With r2SCAN ΔSCF on r2SCAN+rVV10 geometries, we obtain for a C atom (in C6H18N3Sn; bonded to 3 H and N; one of 6 alike) of the adsorbed product of the step O-H* + Sn(NMe2)4 → O-Sn(NMe2)3* + HNMe2 on amorphous SiO₂ with 4.1 OH groups/nm² (adsorbed at a surface density of 0.69 × 10¹⁴ per cm²) (remark: its lab check passed, but had no case like this; one small patch, and a learned potential made the glass; the surface is metastable, as it has a lower form; the product may have lower forms) a core-level C 1s binding energy (from the vacuum level of the adsorbate-free surface, calibrated to one measured line) of 291.40 eV.
Calculations on a C atom (bonded to O and Cr; one of 5 alike) of intact adsorbed Cr(CO)6 on hydroxylated monoclinic HfO₂(1̄11) surface (2.3 terminal OH/nm², 2.3 bridging OH/nm²) (adsorbed at a surface density of 0.76 × 10¹⁴ per cm²) with HSE06 ΔSCF on r2SCAN+rVV10 geometries (remark: its lab check passed, but had no case like this; a bond of the surface opens; less sure, as electrons probably drifted into a level that the hole pulls down) yield a core-level C 1s binding energy (from the vacuum level of the adsorbate-free surface, calibrated to one measured line) of 292.29 eV.